At the LAK on r2SCAN geometries level, an In atom (neighbours O at 2.12, 2.13, 2.18 and 2.32 Å; nearest metal Ga at 2.97 Å; 1.69 Å from the defect) with the most spin in its sphere at an O vacancy with one H 3.1 Å away (charge 0; as H on metal; the missing O was bonded to 1 In, 1 Ga and 1 Zn; the metals nearest to the vacant site are In at 1.7 Å, Zn at 2.2 Å, Zn at 3.2 Å, In at 3.4 Å and Ga at 3.4 Å) in low-density a-InGaZnO₄ model with ρ = 4.75 g·cm⁻³ (remark: a learned potential made the glass; this form is never the stable one in HSE06) shows a local s spin magnetization inside the PAW sphere of 0.184 electrons, a p-projected spin density integrated over the atomic PAW sphere of 0.099 electrons and a net spin of d character in the atom's projector augmented-wave sphere of -0.005 electrons.
According to r2SCAN, an H atom (neighbours Ga at 1.56 Å (which has 2 O); nearest O at 2.41 and 2.59 Å) at an O vacancy with one H 2.1 Å away (charge 0; as H on metal; the missing O was bonded to 3 Ga; the metals nearest to the vacant site are Ga at 1.1 Å, Ga at 1.8 Å, Ga at 3.0 Å, Ga at 3.5 Å and Ga at 3.7 Å) in amorphous Ga₂O₃ (a-Ga₂O₃) (remark: a learned potential made the glass; this form is never the stable one in HSE06) has a local s spin magnetization inside the PAW sphere of 0.081 electrons.
According to LAK on r2SCAN geometries, a Zn atom (neighbours O at 1.90, 1.90, 2.10 and 2.19 Å; nearest metal Zn at 3.05 Å; 4.84 Å from the defect) at an O vacancy holding one H (charge 0; as H on metal; the missing O was bonded to 1 Ga and 3 Zn; nearest metals Zn at 1.8 Å, Zn at 1.9 Å, Ga at 1.9 Å, Ga at 2.9 Å and Zn at 3.0 Å) in amorphous gallium zinc oxide with an atomic Ga:Zn ratio of 1:1 (remark: a learned potential made the glass; it may ionize in a larger cell; this form is never the stable one in HSE06) has a local s spin magnetization inside the PAW sphere of 0.007 electrons, a p-projected spin density integrated over the atomic PAW sphere of 0.002 electrons and a net spin of d character in the atom's projector augmented-wave sphere of 0.001 electrons.